Simulation summary

Formula & Symmetry & Theory & Result \\
\hline
SrMgTe2 & Pnma & r2SCAN+rVV10 & mean Bader basin volume (Sr) 20.7 Å³; mean Bader basin volume (Mg) 7.8 Å³; mean Bader basin volume (Te) 56.7 Å³ \\
Cu$_2$F$_6$Ga & Pnnm, #58 & r2SCAN+U & mean Bader basin volume (Cu) 10.9 Å³; mean Bader basin volume (Ga) 6.5 Å³; mean Bader basin volume (F) 13.9 Å³ \\
ScHfAl & P63/mmc & r²SCAN & mean Bader basin volume (Sc) 12.3 Å³; mean Bader basin volume (Hf) 21.8 Å³; mean Bader basin volume (Al) 27.1 Å³ \\
AlPdZn$_2$ & P6$_3$/mmc, #194 & r²SCAN & mean Bader basin volume (Pd) 23.6 Å³; mean Bader basin volume (Zn) 14.3 Å³; mean Bader basin volume (Al) 8.9 Å³ \\
Ga$_3$Ni$_2$Y & P6/mmm, #191 & r²SCAN & mean Bader basin volume (Y) 15.4 Å³; mean Bader basin volume (Ni) 14.3 Å³; mean Bader basin volume (Ga) 16.0 Å³ \\
CaTaIr2 & P4/mmm & r²SCAN & mean Bader basin volume (Ca) 12.9 Å³; mean Bader basin volume (Ta) 11.8 Å³; mean Bader basin volume (Ir) 24.3 Å³ \\
ordered BaIn$_{0.5}$Ga$_{1.5}$Sn$_2$ & P$\bar{4}$m2, #115 & r²SCAN & mean Bader basin volume (Ba) 29.0 Å³; mean Bader basin volume (In) 27.5 Å³; mean Bader basin volume (Ga) 23.4 Å³; mean Bader basin volume (Sn) 32.0 Å³ \\
CsHHfTe$_2$ & P2$_1$/m, #11 & r2SCAN+rVV10 & mean Bader basin volume (Cs) 37.5 Å³; mean Bader basin volume (Hf) 14.8 Å³; mean Bader basin volume (H) 11.2 Å³; mean Bader basin volume (Te) 46.9 Å³ \\